Computed values

Q: What does PBEsol on HSE06 geometries give for a hydrogen interstitial defect next to a scandium dopant on a hafnium site in HfO2 (space group Pca21, #29) (charge -1, spin 1/2, about C1 symmetry, nucleus: Hf with 7 O at 2.05 to 2.30 Å and 1 H at 2.32 Å, 2.32 Å from the atom with the most spin) (remark: hardly checked against measurements for such a metal; this charge is never the stable one; the electron may be partly the host's own; the orbital term is left out, and may be large; the isotropic part lacks core polarization)?
A: The Hf-177 isotropic HFCC is -4.39 MHz and the ¹⁷⁷Hf anisotropic hyperfine parameter b (A∥ = a + 2b) is 3.35 MHz.

Task: estimate the hybrid DFT (HSE06) result for Al on Hf's site next to La on Hf's site in HfZrO4 (space group Pc) (polar orthorhombic phase, Hf and Zr in alternate (001) planes, charge -1, spin 1/2, about C1 symmetry, nucleus: Hf with 7 O at 2.08 to 2.20 Å, 3.55 Å from the atom with the most spin) (remark: this charge is never the stable one; the isotropic part lacks core polarization).
Answer: Hf-177 isotropic HFCC -10.8 MHz and ¹⁷⁷Hf anisotropic hyperfine parameter b (A∥ = a + 2b) 0.35 MHz